Compound, Symmetry, Theory, Crystal density [g/cm^3], Average nearest-neighbor distance [angstrom], Lattice parameter a [angstrom], c-axis length [angstrom], Mean interatomic distance between scandium and its 4 nearest neighbouring atoms [angstrom], Mean interatomic distance between aluminum and its 4 nearest neighbouring atoms [angstrom]
tetragonal AlSc3As4S16, "I-4, no. 82", HSE, 2.516, 2.211, 8.505, 17.79, 2.476, 2.272